formula  system  method  length of the new B-Ge bond in the product [Å]
otherwise H-covered Ge(001) with a (2×1) reconstruction  reaction BCl2* + H* → BCl* + HCl(g) (elimination from an adsorbed fragment; the group's Cl leaves with the other site's H, and its B atom bonds to that site) at neighbouring atoms of two dimers in one row (Ge-BCl2 and Ge-H), 2.56 nm² cell  r2SCAN+rVV10  2.09